First-principles data

At the transition-state theory on r2SCAN+rVV10 (no better than guessing on published processes) level, the initial uptake of bis(ethylcyclopentadienyl)ruthenium after the inhibitor 1,2,4-triazole (100 Pa; a layer with a one-molecule gap in each cell wherever it stays) on uncovered Ru(0001) compared with a SiOCH surrogate, methylated amorphous SiO2 carrying 2.8 Si-bound CH3 and 1.4 OH per nm² (precursor supplied at 10 Pa) (remark: this method missed its lab check on sticking probabilities; first steps on ideal surfaces, not a film's selectivity; one patch of a glass that a learned potential made; the slab may have a lower form; this approach missed its lab check on selectivity; uptake on Ru(0001) may be too high; uptake on SiOCH may be too high) shows a log10 of the uptake rate on Ru(0001) over that on SiOCH (250 °C) of 18.6 and a log10 of the uptake rate on Ru(0001) over that on SiOCH (350 °C) of 15.6.